{"formula": "Ni4PtFe2 (010) surface", "sg": "No. 8", "case": "film thickness 3.9 Å", "xc": "r²SCAN+rVV10", "density of electronic states g(E) within roughly 0.2 eV on either side of the Fermi level [states/eV per atom]": 0.647, "DOS spin polarization near E_F [%]": -55.01, "maximum local spin moment [Bohr magnetons]": 3.291}
{"formula": "In2Sc6N", "sg": "No. 225", "case": "neutral Kr at an interstitial site, relative to the pure elements, supercell of 36 atoms", "xc": "DFT-r2SCAN", "remark": "doubtful", "formation energy [eV]": 6.07}
{"formula": "Bi2CdSr2", "sg": "No. 36", "xc": "MACE-MPA-0 (machine-learned potential)", "volume per atom [A^3/atom]": 35.3}
{"formula": "TiSnO3 (010) surface", "sg": "No. 11", "case": "film thickness 5.6 Å", "xc": "DFT-r2SCAN", "conduction band minimum below the vacuum level [eV]": 2.91}